Simulation summary

According to hybrid DFT (HSE06), monoclinic MgP8Te (P21/m) has a calculated least direct gap of 0.88 eV and a calculated band gap with spin-orbit coupling of 0.87 eV.
At the Boltzmann equation in r2SCAN+U level, Pb2MoO4 (P21/c) shows a share of the lattice thermal conductivity that is tunnelling between modes at 300 K by the Boltzmann equation in r2SCAN+U of 8.10 % and a mean width of the phonons, as a share of their frequency, at 300 K by the Boltzmann equation in r2SCAN+U of 3.77 %.
According to r2SCAN+rVV10, trigonal K2Cd2W2Te4Br3Cl3 (P3) has an energy of formation of -0.98 eV per atom.
According to r2SCAN+rVV10 with the gap of HSE06, with independent particles, rhombohedral ScInSe2 (R-3m) has a film's extinction coefficient k at 365 nm of 1.63 and a film's refractive index n at 365 nm of 4.26.